Formula	System	Functional	Remark	XPS chemical shift of Hf 4f7/2 from the substrate component [eV]
hydroxyl-covered monoclinic HfO₂(001) with a bridging OH density of 7.6 × 10¹⁴ cm⁻²	surface Hf atom (bonded to 6 O, and to F of the adsorbate; 1.2 Å below the adsorbate-free surface's top heavy atom) beside intact adsorbed hexafluoroacetylacetone (enol), surface coverage 0.95 nm⁻²	HSE06 ΔSCF on r2SCAN+rVV10 geometries	its lab check passed, but had no case like this; at best metastable, as a reacted form is lower; less sure for a transition metal in a compound	0.58